DFT results

monoclinic Sn₅C₃ in Cm, no. 8 / LDA (remark: doubtful: it includes the strain energy of another functional's geometry) / ΔE_f 0.95 eV atom⁻¹